Co diffusion in bulk bcc Nb / RPBE (remark: the same calculation in r2SCAN missed its lab check) / energy penalty for substitutional occupancy by Co relative to its most stable state there: 0.00 eV / excess energy of interstitial or interstitialcy Co over the most favorable Co state there: 2.03 eV